Sn<sub>2</sub>Si<sub>3</sub>C<sub>3</sub> (Pm, No. 6), +0.5% (100) biaxial strain
functional: HSE06 hybrid DFT
computed band gap: 0.0 eV